Computed values

We ran r2SCAN on HSE06 geometries on Ge on Al's site next to Zn on Al's site in alpha-Al2O3 [R-3c] (charge -1, spin 1/2, about C3 symmetry, nucleus: Al with 6 O at 1.85 to 2.00 Å, 3.56 Å from the atom with the most spin, mean of 3 alike) (remark: this charge is never the stable one) and found that its ²⁷Al C_Q is -3.80 MHz and its net spin within the atom's Voronoi cell is 0.002 electrons.

When Pd on Al's site in wurtzite AlN [P63mc] (charge +1, spin 1, about C3v symmetry, nucleus: Al with 4 N at 1.87 to 1.89 Å, 3.18 Å from the atom with the most spin, mean of 6 alike) is calculated with PBEsol on HSE06 geometries, the ²⁷Al C_Q is -2.52 MHz and the net spin within the atom's Voronoi cell is 0.012 electrons.